Simulation summary

formula	symmetry	functional	result
TiFeCo2Al2	P3m1	GGA-PBE	net magnetic moment 0.0 μB per atom
Y2Pt3Ge	#194	a learned potential, which relaxed it where DFT didn't	volume, as a learned potential alone relaxes it 18.05 Å³ per atom; formation energy, as a learned potential alone relaxes it -1.122 eV per atom; energy above rivals, as a learned potential alone relaxes it 50 meV per atom